Calculated properties

Crystal & Space group & Method & Result \\
\hline
Fr2BeTe2 & Ibam & r2SCAN+rVV10 & francium electric field gradient (Vzz) -10.9 ×10²¹ V/m²; asymmetry parameter of the electric field gradient at Fr 0.61; beryllium electric field gradient (Vzz) -0.056 ×10²¹ V/m²; asymmetry parameter of the electric field gradient at Be 0.85; absolute value of the nuclear quadrupole coupling constant of beryllium 0.071 MHz; max. NQR freq. (Be) 0.040 MHz \\
PtSrSeO6 & P312, no. 149 & DFT (r2SCAN) & average volume of strontium atoms by Bader partitioning 17.6 Å3; average volume of platinum atoms by Bader partitioning 12.9 Å3; average volume of selenium atoms by Bader partitioning 6.5 Å3; average volume of oxygen atoms by Bader partitioning 13.8 Å3 \\